Simulation summary

AgCu3Ti2 (P-6m2, no. 187) | RPA@r²SCAN | energy of mixing from TiCu2 and TiAg2 in the P6/mmm structure 9.490 meV/atom